Calculated properties

r2SCAN+rVV10 run on MgSiO3 (amorphous), reaction Mg-O + H2 → Mg-H + H-O of one molecule with one Mg-O bond, d(Mg–O) = 2.03 Å, chosen as typical, attacked MgO_5 site, leaving O coordinated by 1 Si and 2 Mg (121°, 124° to the bond), molecule beside the bond, unreacted (remark: a learned potential made the glass) finished: d(Mg–O) between the attacked and leaving atoms = 2.04 angstrom, separation between the Mg under attack and the incoming molecule's attacking H = 2.55 angstrom, distance between the attacking H of the molecule and the transferred H = 0.75 angstrom, interatomic distance between the departing O and the migrating H = 2.36 angstrom